We ran B3LYP-D4/C-PCM with no outer waters on the aqueous species AlF4(H2O)2⁻ (octahedral, singlet) and found that its shortest bond distance d(Al–F) is 1.774 Å, its longest Al–F bond distance is 1.779 Å and its Al–O distance to the aqua ligand is 2.098 Å.